cubic Br8InLi5 (F-43m) was studied in r2SCAN+SOC, where its valence spin splitting equals 0.00 meV and its conduction spin splitting equals 0.00 meV.
orthorhombic BaMgS2 (Cmcm) was studied in r2SCAN+rVV10, where its mean Bader charge (Ba) equals 1.49 e, its mean Bader charge (Mg) equals 1.67 e and its mean Bader charge (S) equals -1.58 e.